Computed values

Ag5Cu3 (100) surface (I4mm), 9.9 Å film
functional: r2SCAN+SOC
electron work function: 4.24 eV

SrMgGa4 (P-6m2), (11-20) surface, 6.6 Å film
functional: vdW-DF3-opt2
electron work function: 3.59 eV

Cu3Sn, (0001) surface slab, about 8 Å thick
functional: AM05
remark: doubtful: the k-mesh, or the interpolation on it, may be too coarse
electron work function: 4.46 eV

MgLaCu2Al (100) surface (I-4m2), 8.3 Å film
functional: HSE06
electron work function: 3.37 eV

IrCoAl2 (110) surface (P4/mmm), 6.2 Å film
functional: r2SCAN
electron work function: 4.95 eV

CsPo (11-20) surface (P63/mmc), 12.4 Å film
functional: r2SCAN
remark: doubtful
electron work function: 2.97 eV

La2Cu6P3 (10-10) surface (P-62m), 12.4 Å film
functional: PBEsol
electron work function: 2.83 eV

YPd2Au8, (100) surface slab, about 7 Å thick (on the ordered crystal's own axes), with Li for the outermost Au
functional: HISS
electron work function: 3.91 eV